Simulation summary

compound; system; functional; remark; result
bare Si0.5Ge0.5(100), with buckled dimers (p(2×2)); one impact of a neutral 50 eV Ar atom, incident at 30° from the normal, on a line that passes 1.60 Å from Ge 1.5 Å below the top and 0.75 Å from Ge 2.9 Å below the top, slab at 0 K; r2SCAN molecular dynamics; "not checked against measurements; one trajectory, not a mean"; number of substrate bonds left broken 0.00
F-modified Si(100) (13.5 F nm⁻² added to the bare p(2×2) buckled-dimer reconstruction); one impact of a neutral 25 eV He atom, θ = 0°, impact point 0.1 Å from the uppermost Si atom, impact parameters 1.30 Å and 1.50 Å to two F atoms at +0.8 Å and +0.6 Å relative to the top, T_s = 0 K; PBEsol molecular dynamics; "not checked against measurements; the pseudopotentials make the closest collision's repulsion too low; one trajectory, not a mean"; number of substrate bonds left broken 0.00
bare monoclinic HfO2(-111); one impact of a neutral 25 eV Ar atom, incident at 75° from the normal, on a line that passes 1.67 Å from Hf 0.9 Å below the top and 1.94 Å from O 0.4 Å below the top, slab at 0 K; r2SCAN molecular dynamics; "not checked against measurements; one trajectory, not a mean"; number of substrate bonds left broken 0.00
bare Mo(110); one impact of a neutral 50 eV Ar atom, incident along the normal, on a line that passes 0.87 Å from Mo at the top and 0.84 Å from Mo 2.1 Å below the top, slab at 0 K; r2SCAN molecular dynamics; "not checked against measurements; one trajectory, not a mean"; "number of original slab bonds still broken between the remaining atoms after relaxation 12; number of bonds formed in the slab between the remaining atoms after relaxation 6"
amorphous SiO2 with 4.1 Si-CH3 per nm²; one impact of a neutral 25 eV H atom, θ = 0°, aim point 0.1 Å from the topmost Si atom, impact parameters 1.28 Å to H at 1.7 Å above the top and 1.40 Å to C at 0.8 Å above the top, T = 0 K; r2SCAN molecular dynamics; "not checked against measurements; the pseudopotentials make the closest collision's repulsion too low; one trajectory, not a mean; a learned potential made the glass"; number of substrate bonds left broken 0.00
rearranged amorphous Si3N4 with F and NH; one impact of a neutral 5 eV H atom, along the normal, straight-in line passing 1.77 Å from H (z = +0.7 Å) and 1.30 Å from N (z = 0), z from the top, slab at 0 K; r2SCAN molecular dynamics; "not checked against measurements; one trajectory, not a mean; a learned potential made the glass"; number of substrate bonds left broken 0.00
rearranged form of amorphous Al2O3 with F; one impact of a neutral 15 eV Ar atom, incident along the normal, on a line that passes 1.32 Å from F 0.7 Å above the top and 1.45 Å from Al 0.5 Å below the top, slab at 0 K; r2SCAN molecular dynamics; "not checked against measurements; one trajectory, not a mean; a learned potential made the glass"; number of substrate bonds left broken 0.00